Simulation summary

- alpha-Ga<sub>2</sub>O<sub>3</sub>, fluorine interstitial (F<sub>i</sub>): r²SCAN (remark: the guest may have taken a host atom's site) r<sub>min</sub>(F–Ga), charge state q = +2 2.01 Å
- OH-terminated amorphous TiO<sub>2</sub> (4.1 OH nm⁻²), reaction O-H* + MoO2Cl2 → O-MoO2Cl* + HCl at a full inhibitor layer of bis(dimethylamino)dimethylsilane (bound by SiMe2(NMe2)2 + H* → SiC4H12N* + C2H7N; 2.0 per nm²), less one molecule per cell,, 1.46 nm² periodic slab, gas held at 10 Pa: transition-state theory on r²SCAN+rVV10 (remark: not checked against measurements; one patch of a glass that a learned potential made; with estimated vibrations) log10(k<sub>des</sub>/s⁻¹) of the gaseous product at 400 °C 12.7, log10 of the reaction probability at 400 °C -2.8
- P_Se point defect in 1L Janus MoSSe (2H), free-standing: rev-vdW-DF2 (remark: not checked against measurements) formation energy when neutral (from black P and solid Se) 1.44 eV
- an isolated pair of neutral P and Ga atoms, lowest electronic state found, head-on collision, by centre-of-mass energy: scalar-relativistic LDA (remark: not checked against measurements) minimum approach distance at an energy of 1 eV 1.621 Å, minimum approach distance at an energy of 3 eV 1.542 Å, minimum approach distance at an energy of 10 eV 1.382 Å, minimum approach distance at an energy of 30 eV 1.168 Å, minimum approach distance at an energy of 100 eV 0.903 Å, minimum approach distance at an energy of 300 eV 0.692 Å
- cyclo[CH(SiH<sub>3</sub>)CHCHCHCH] in the adsorbed state on the (210) facet of TiSi terminated by silicon (Miller indices for b < c < a): RPBE//rev-vdW-DF2 (remark: the same calculation in rev-vdW-DF2 missed its lab check) adsorbate binding energy (negative = attractive) -0.34 eV, formation energy relative to SiH<sub>4</sub>(g), CH<sub>4</sub>(g) and H<sub>2</sub>(g) 6.33 eV
- Si<sub>3</sub>H<sub>8</sub>* → SiH<sub>3</sub>SiH<sub>2</sub>* + SiH<sub>3</sub>* on the Si-terminated ZrSi<sub>2</sub>(021) surface (c < a < b): harmonic transition-state theory on r²SCAN+rVV10//rev-vdW-DF2 (remark: the same calculation in rev-vdW-DF2 missed its lab check on barriers; the saddle is mainly another motion than the bond's breaking) log10 of the reverse rate constant in s⁻¹ at 300 °C, per site at unit coverages -4.3, reactive sticking coefficient at 300 °C (log10) -0.2
- the gas-phase dissociative ionization e⁻ + GaMe2(OMe) → GaMe(OMe)⁺ + CH3 + 2 e⁻: PBE0-D3(BJ)//ωB97X-D3(BJ) (remark: not checked against measurements) minimum energy thermochemically required for the reaction at 0 K 9.67 eV
- CH<sub>2</sub>CH* + O* → C<sub>2</sub>H<sub>2</sub>* + OH* step on the (111) surface of Ir: rev-vdW-DF2 (remark: this method missed its lab check) barrier height from the separately adsorbed reactants 1.28 eV
- gas-phase dissociative ionization e⁻ + TaF5(SMe2) → TaF4(SMe2) + F⁺ + 2 e⁻: B2GP-PLYP-D3(BJ)//ωB97X-D3(BJ) (remark: not checked against measurements) minimum energy thermochemically required for the reaction at 0 K 23.63 eV
- OH-terminated amorphous Al<sub>2</sub>O<sub>3</sub> (7.2 OH nm⁻²), reaction [C6H6N]* + Mo(C6H6)2 → [C6H6N]Mo(C6H6)* + C6H6 at a full inhibitor layer of aniline (bound by aniline + OH* → C6H6N* + H2O; 4.5 per nm²), cell footprint 1.11 nm²: rev-vdW-DF2//r²SCAN+rVV10 (remark: not checked against measurements; a higher saddle may lie on the way; from a constrained structure, not a true saddle; one patch of a glass that a learned potential made; the slab has a lower form) barrier height measured from the adsorbed state 5.59 eV
- gaseous Rh(C6H10)(C5H5) (C6H10 has SMILES C=CCCC=C), from the crystal with space group Pc, 2 formula units per primitive cell, hypothetical packing copied from the Co analogue, an ordered model of a disordered crystal: rev-vdW-DF2 μ 0.50 D, average Rh-C bond distance 2.199 Å
- bond scission in CH<sub>2</sub>CHC* to give CH<sub>2</sub>* and CHC* on the CoSi(100) slab terminated by Co and Si and precovered with silicon at 15.4 atoms/nm², 1.17 nm² of surface per periodic cell: rev-vdW-DF2 (remark: this method missed its lab check on clean surfaces' barriers; the surface itself rearranges; the barrier may be too high, as the path starts above the reactants' lowest state) reverse activation barrier from the separately adsorbed products 2.77 eV
- low quartz (SiO<sub>2</sub>), silicon monovacancy (VSi), total spin moment of 1 μB in the -3 charge state and 0 μB in the -4 charge state, with a metastable structure in the -3 charge state: r²SCAN (remark: an unsure charge correction; less sure for a partly filled level; such values missed their lab check) structural relaxation energy of the q = -3 state from the atomic positions of the q = -4 state 0.74 eV, Huang-Rhys parameter for charge state -3, from the relaxed geometry of charge state -4 13, effective phonon frequency ħΩ for charge state -3 in the -3/-4 configuration coordinate diagram 41 meV, structural relaxation energy of the q = -4 state from the atomic positions of the q = -3 state 0.77 eV, Huang-Rhys parameter for charge state -4, from the relaxed geometry of charge state -3 13, effective phonon frequency ħΩ for charge state -4 in the -3/-4 configuration coordinate diagram 44 meV
- gaseous Nb(O)H⁻, quartet, anion of: hydridooxoniobium: ωB97X-D3(BJ) (remark: a ground state's spin is unsure) Nb–O distance 1.719 Å, Nb–H distance 1.908 Å, H–Nb–O angle 119 °
- HfO<sub>2</sub> (polar orthorhombic, Pca2_1) with Ca on 3.12% of cation sites and O-site vacancies of which 1.56% of O sites are compensating and 1.56% uncompensated, fully relaxed, one Hf<sub>31</sub>CaO<sub>62</sub> SQS, uniform switching through the tetragonal P4_2/nmc structure: GGA-PBEsol (remark: not checked against measurements) energy barrier for polarization reversal 68.5 meV per formula unit, E<sub>reversed</sub> − E<sub>initial</sub> (dopants fixed in place) 23.5 meV per formula unit, ferroelectric polarization P<sub>s</sub> along c, half of the total reversal 2P_s 50.0 μC/cm2
- near-interfacial O_i defect in an a-HfO<sub>2</sub>/a-SiO<sub>2</sub> stack, 2.2 Å into the amorphous SiO2 from interface 2, bonded to 1 O + 1 Si at charge 0, bonded to 1 Hf + 1 Si at charge -2, Fermi level at the VBM of amorphous HfO2, against O2 molecules: HSE (remark: one site in one model; includes a wider rearrangement of the stack; the defect moves or rebonds away from this site; not converged with the cell's size; not checked against measurements) E<sub>f</sub> (q = -1) 2.87 eV